DFT results

With rev-vdW-DF2, we obtain for Ta3TiC2 (Pm) a D(E) averaged from about 0.2 eV below to about 0.2 eV above EF of 0.652 states/eV per atom.